{"formula": "Ni8Ga", "sg": "I4/mmm, tetragonal", "xc": "PBEsol+DMFT", "largest long-lived d-shell local moment in the paramagnetic state [μ_B]": 0.250, "largest instantaneous d-shell moment m_inst [μ_B]": 1.030, "quasiparticle mass renormalization": 2.012}
{"formula": "AuNCO", "sg": "Cmcm", "xc": "PBEsol+D3(BJ)", "frequency of the lowest Γ-point optical mode (negative values denote imaginary frequencies) [cm^-1]": 41.32}
{"formula": "Mg2Zn3SSe4", "sg": "R3m, rhombohedral", "case": "+0.8% biaxial strain in the (10-10) plane", "xc": "HSE06 hybrid DFT", "frequency of the lowest Γ-point optical mode (negative values denote imaginary frequencies) [cm^-1]": 37.39}
{"formula": "CuGeBiTe", "sg": "R3m, rhombohedral", "xc": "SevenNet-0 (machine-learned potential)", "compression modulus [GPa]": 46}
{"formula": "Al8Ge", "sg": "I4/mmm, tetragonal", "xc": "DFT (PBEsol)", "ΔE_f [eV per atom]": 0.02}
{"formula": "Be2Mg2SeTe3", "sg": "P-4m2, tetragonal", "xc": "mBJ", "average electron effective mass [m_e]": 0.40}
{"formula": "CaAuAl", "sg": "P4/nmm, tetragonal", "xc": "r2SCAN meta-GGA", "density ρ [g/cm3]": 6.619, "average nearest-neighbor distance ⟨d_NN⟩ [Å]": 2.802, "unit cell dimension a [Å]": 4.309, "cell parameter along the c axis [Å]": 7.134, "avg. NN distance at the Au site (4 neighbors) [Å]": 2.615}
{"formula": "KLaTe2", "sg": "R-3m, rhombohedral", "xc": "DFT (PBEsol)", "compression modulus [GPa]": 27}